{"formula": "CdHfO₃ perovskite", "case": "SG R3c, relaxed to stress = 0, apc ≤ bpc ≤ cpc, 1 domain, 0 K, const. strain", "xc": "r2SCAN+rVV10 with PBEsol's Born charges and ε∞", "remark": "not checked against measurements", "εa(0)": 24.4, "b-axis static k value": 24.4, "static relative permittivity along the c axis": 24.4}
{"formula": "CaTiO₃ perovskite", "case": "equilibrium Pnma lattice, pseudocubic a, b, c from shortest to longest, single domain under constant strain at 0 K", "xc": "LDA", "remark": "the same calculation in r2SCAN+rVV10 missed its lab check; functionals disagree over twofold along one direction; the soft mode is very sensitive to the pseudopotentials; r2SCAN+rVV10 overestimates undoped CaTiO3's permittivity", "εa(0)": 155, "b-axis static k value": 213, "static relative permittivity along the c axis": 213}
{"formula": "Ruddlesden-Popper-type Ba₂SnO₄", "case": "stress-free, space group I4/mmm, the ideal Ruddlesden-Popper cell's axes a ≤ b, single domain at 0 K and fixed strain", "xc": "LDA", "εa(0)": 21.0, "b-axis static k value": 21.0, "static relative permittivity along the c axis": 13.5}
{"formula": "NaCl-type SrO", "case": "stress-free, space group Fm-3m, pseudocubic axes a ≤ b ≤ c, single domain at 0 K and fixed strain", "xc": "LDA", "remark": "this method missed its lab check", "εa(0)": 18.5, "b-axis static k value": 18.5, "static relative permittivity along the c axis": 18.5}
{"formula": "SmScO₃ perovskite", "case": "equilibrium Pnma lattice, pseudocubic a, b, c from shortest to longest, single domain under constant strain at 0 K", "xc": "r2SCAN+rVV10 with its own Born charges and ε∞", "εa(0)": 24.1, "b-axis static k value": 22.9, "static relative permittivity along the c axis": 22.9}
{"formula": "NdInO₃ perovskite", "case": "equilibrium Pnma lattice, pseudocubic a, b, c from shortest to longest, single domain under constant strain at 0 K", "xc": "r2SCAN+rVV10 with PBEsol's Born charges and ε∞", "εa(0)": 23.6, "b-axis static k value": 19.6, "static relative permittivity along the c axis": 19.6}
{"formula": "(110)-stacked superlattice of MgO and BeO, both in the sodium chloride structure", "case": "3 and 1 cation planes in turn, stress-free, space group Pm, pseudocubic axes a ≤ b, single domain at 0 K and fixed strain", "xc": "r2SCAN+rVV10 with its own Born charges and ε∞", "remark": "not checked against measurements; r2SCAN+rVV10 misses the rise in permittivity seen in real (Be,Mg)O films", "εa(0)": 8.26, "b-axis static k value": 8.26, "static relative permittivity along the c axis": 9.77}
{"formula": "anatase TiO2 with 1 Sn for Ti in 8 formula units", "case": "(101) film at -2% biaxial strain, space group Cm, the ideal anatase cell's axes, single domain at 0 K and fixed strain", "xc": "r2SCAN+rVV10 with its own Born charges and ε∞", "remark": "this method missed its lab check", "εa(0)": 50.6, "b-axis static k value": 35.3, "static relative permittivity along the c axis": 19.4}
{"formula": "Ruddlesden-Popper-type Ba₂ZrO₄", "case": "stress-free, space group I4/mmm, the ideal Ruddlesden-Popper cell's axes a ≤ b, single domain at 0 K and fixed strain", "xc": "r2SCAN+rVV10 with PBEsol's Born charges and ε∞", "remark": "functionals give different space groups", "εa(0)": 40.5, "b-axis static k value": 40.5, "static relative permittivity along the c axis": 19.7}
{"formula": "perovskite SrTiO3 with 1 Ba for Sr in 4 formula units", "case": "(001) film at +3% biaxial strain, space group Pmm2, pseudocubic axes a ≤ b, single domain at 0 K and fixed strain", "xc": "r2SCAN+rVV10 with its own Born charges and ε∞", "remark": "this method missed its lab check; for one orientation of the dopants; the cell is polar, so this may be a frozen ferroelectric's response; its symmetry isn't settled; omits the quantum motion that keeps real SrTiO3 non-polar", "εa(0)": 40.7, "b-axis static k value": 40.7, "static relative permittivity along the c axis": 62.7}
{"formula": "Hf-substituted perovskite SrTiO₃ (1 Hf on Ti sites per 4 formula units)", "case": "stress-free, space group P1, pseudocubic axes a ≤ b ≤ c, single domain at 0 K and fixed strain", "xc": "r2SCAN+rVV10 with its own Born charges and ε∞", "remark": "this method missed its lab check; a very soft mode makes the permittivity uncertain along one axis; functionals disagree over twofold along one direction; the cell is polar, so this may be a frozen ferroelectric's response; its symmetry isn't settled; omits the quantum motion that keeps real SrTiO3 non-polar", "εa(0)": 272, "b-axis static k value": 283, "static relative permittivity along the c axis": 45.2}